orthoenstatite-type MgGeO3, -2.25% (001) biaxial strain by rigid-ion Morse (force field) → lowest optical phonon frequency at Γ (imaginary shown as negative) 46.99 1/cm
Na4ZnAs2 (space group R-3m) by PET-MAD-S 1.6+D3(BJ) (machine-learned potential) → lowest optical phonon frequency at Γ (imaginary shown as negative) 33.55 1/cm
Sr2Pd4ZnSi3 (space group P-4m2) by SevenNet-0 (machine-learned potential) → lowest optical phonon frequency at Γ (imaginary shown as negative) 44.37 1/cm
LaYAgAl (space group P4mm) by PET-OMat-S (machine-learned potential) → lowest optical phonon frequency at Γ (imaginary shown as negative) 73.82 1/cm
Mg2NiAg (space group Fm-3m) by PBEsol → lowest optical phonon frequency at Γ (imaginary shown as negative) 105.0 1/cm
Ca2BiI (space group P4/mmm) by PET-OMat-S (machine-learned potential) → lowest optical phonon frequency at Γ (imaginary shown as negative) 37.73 1/cm
W5Nb (space group P4/mmm) by PET-MAD-S 1.6 (machine-learned potential) → lowest optical phonon frequency at Γ (imaginary shown as negative) 81.97 1/cm
MgSn2ZnO4 (space group Imm2) by SevenNet-l3i5+D3(BJ) (machine-learned potential) → lowest optical phonon frequency at Γ (imaginary shown as negative) 71.72 1/cm
Li2CdSiS2Se2 (space group C2) by PBEsol → lowest optical phonon frequency at Γ (imaginary shown as negative) 62.75 1/cm, average electronic part of the relative permittivity 5.430, orientationally averaged refractive index in the long-wavelength limit 2.330
GeH3Cl (space group Cmc2_1), under 2 GPa by HSE06+D3 → lowest optical phonon frequency at Γ (imaginary shown as negative) 55.98 1/cm
TaIr3 (space group R-3m) by MACE-MPA-0 (machine-learned potential) → lowest optical phonon frequency at Γ (imaginary shown as negative) 88.25 1/cm
Y2BiN2 (space group I4/mmm) by HSE06 → lowest optical phonon frequency at Γ (imaginary shown as negative) 31.27 1/cm
CdBr2, sheet by MACE-MPA-0+D3(BJ) (machine-learned potential) → lowest optical phonon frequency at Γ (imaginary shown as negative) 63.60 1/cm
LaAgIn5 (space group P4/mmm) by PET-MAD-S 1.6 (machine-learned potential) → lowest optical phonon frequency at Γ (imaginary shown as negative) 49.61 1/cm
Ag5Cu (space group P4/mmm) by MACE-MPA-0 (machine-learned potential) → lowest optical phonon frequency at Γ (imaginary shown as negative) 54.31 1/cm
Si4CSn3 (space group Pmm2) by PET-MAD-S 1.6 (machine-learned potential) → lowest optical phonon frequency at Γ (imaginary shown as negative) 72.59 1/cm